rev-vdW-DF2 predicts that WMo3Te8 (Pmm2) ((010) biaxial strain, ε = -1.6%) has a cell volume per atom of 24.8 Å³/atom.
MACE-MPA-0 (machine-learned potential) gives YPdSn (F-43m) (remark: without LO-TO splitting) a top zone-centre optical mode of 137 1/cm.
PET-MAD-S 1.6 (machine-learned potential) predicts that a sheet of MoTe2 has a formation enthalpy of -0.28 eV atom⁻¹.
MACE-MPA-0 (machine-learned potential) gives Mg7ZnSe8 (Cmmm) a cell volume per atom of 20.7 Å³/atom.